Calculated properties

rev-vdW-DF2 on r2SCAN+rVV10 geometries run on single Sn atom on freestanding pristine monolayer 1T-ZrS2 (remark: the same calculation in r2SCAN+rVV10 missed its lab check; may not be converged) finished: adsorption energy at the most stable site, relative to the isolated atom (positive = bound) = 2.68 eV, energy at the penetration transition state, referenced to the free atom = 1.24 eV
r2SCAN+rVV10 run on K adatom on free-standing bicrystalline graphene with a pentagon-heptagon tilt boundary, θ = 21.8° (remark: this method missed its lab check) finished: adsorption energy at the most stable site, relative to the isolated atom (positive = bound) = 1.93 eV, energy at the penetration transition state, referenced to the free atom = 11.83 eV, E_f at the lowest-energy site (μ_K = bulk K) = -1.01 eV, energy of the penetration transition state referenced to bulk K = 12.75 eV, ΔE at the most stable site, relative to an adatom on the defect-free sheet = -0.47 eV, ETS for penetration vs. adatom on the pristine sheet = 13.29 eV
r2SCAN+rVV10 run on single Pd atom on freestanding 1H-MoS2 monolayer with two adjacent S vacancies in the top S layer (remark: this method missed its lab check) finished: adsorption energy at the most stable site, relative to the isolated atom (positive = bound) = 4.50 eV, energy at the penetration transition state, referenced to the free atom = 0.09 eV, E_f at the lowest-energy site (μ_Pd = bulk Pd) = -0.06 eV, energy of the penetration transition state referenced to bulk Pd = 4.52 eV, ΔE at the most stable site, relative to an adatom on the defect-free sheet = -1.85 eV, ETS for penetration vs. adatom on the pristine sheet = 2.74 eV
r2SCAN+rVV10 run on single Sb atom on freestanding 1H-WS2 monolayer with two adjacent S vacancies in the top S layer (remark: this method missed its lab check) finished: adsorption energy at the most stable site, relative to the isolated atom (positive = bound) = 3.13 eV, energy at the penetration transition state, referenced to the free atom = 3.95 eV, E_f at the lowest-energy site (μ_Sb = bulk Sb) = -0.34 eV, energy of the penetration transition state referenced to bulk Sb = 6.74 eV, ΔE at the most stable site, relative to an adatom on the defect-free sheet = -2.90 eV, ETS for penetration vs. adatom on the pristine sheet = 4.19 eV
rev-vdW-DF2 on r2SCAN+rVV10 geometries run on lone lithium atom on a free-standing one-layer 1H-WSe2 membrane with one vacant Se column (two Se atoms missing) (remark: the same calculation in r2SCAN+rVV10 missed its lab check) finished: adsorption energy at the most stable site, relative to the isolated atom (positive = bound) = 2.05 eV, ΔE at the most stable site, relative to an adatom on the defect-free sheet = -1.03 eV
RPBE on r2SCAN+rVV10 geometries run on one Y atom on a free-standing trigonal-prismatic (1H) WS2 monolayer missing one S atom from its upper face (remark: the same calculation in r2SCAN+rVV10 missed its lab check) finished: adsorption energy at the most stable site, relative to the isolated atom (positive = bound) = 4.37 eV, energy at the penetration transition state, referenced to the free atom = 3.85 eV, ΔE at the most stable site, relative to an adatom on the defect-free sheet = -3.14 eV, ETS for penetration vs. adatom on the pristine sheet = 5.09 eV
DFT (r2SCAN) run on cubic copper in Fm-3m, N_i–S_Cu defect pair, 108-atom host supercell (remark: not checked against measurements) finished: E_bind for the most energetically favourable geometry found (positive if bound) = 0.181 eV
RPBE on r2SCAN+rVV10 geometries run on single bismuth adatom on suspended monolayer MoS2 (1H polytype) without defects (remark: the same calculation in r2SCAN+rVV10 missed its lab check) finished: adsorption energy at the most stable site, relative to the isolated atom (positive = bound) = -0.05 eV, energy at the penetration transition state, referenced to the free atom = 7.92 eV
RPBE on rescaled r2SCAN geometries run on cubic aluminium in Fm-3m, interstitial N paired with Ti substituting for Al, supercell of 108 sites, pair distance 1.92 Å, 3 shared host neighbours, N with 3 neighbouring Al (remark: not checked against measurements; takes r2SCAN's k-mesh correction, which is too large for this functional; the interaction reaches far, so further shells and periodic images may matter) finished: binding energy (positive for attraction) = -0.120 eV
HSE06+rVV10 on r2SCAN+rVV10 geometries run on one Ga atom on free-standing pristine monolayer 1T-PtSe2 (remark: the same calculation in r2SCAN+rVV10 missed its lab check; may not be converged) finished: adsorption energy at the most stable site, relative to the isolated atom (positive = bound) = 2.68 eV, energy at the penetration transition state, referenced to the free atom = -0.28 eV
HSE06+rVV10 on r2SCAN+rVV10 geometries run on one Cr atom on a free-standing trigonal-prismatic (1H) MoS2 monolayer missing one S atom from its upper face (remark: the same calculation in r2SCAN+rVV10 missed its lab check) finished: adsorption energy at the most stable site, relative to the isolated atom (positive = bound) = 3.01 eV, energy at the penetration transition state, referenced to the free atom = 1.45 eV, ΔE at the most stable site, relative to an adatom on the defect-free sheet = -1.80 eV, ETS for penetration vs. adatom on the pristine sheet = 2.67 eV
rev-vdW-DF2 on r2SCAN+rVV10 geometries run on single Al atom on free-standing 1L 1H-MoS2 with one S vacancy in the upper face at ε = +6% (biaxial tension) (remark: the same calculation in r2SCAN+rVV10 missed its lab check) finished: adsorption energy at the most stable site, relative to the isolated atom (positive = bound) = 4.07 eV, energy at the penetration transition state, referenced to the free atom = -1.39 eV, ΔE at the most stable site, relative to an adatom on the defect-free sheet = -1.75 eV, ETS for penetration vs. adatom on the pristine sheet = 0.92 eV